Simulation summary

With DFT-PBEsol, we obtain for monoclinic Sb₃AuO₆ (space group P2/m) a mean distance from the Sb site to its first shell of neighbours of 2.479 Å.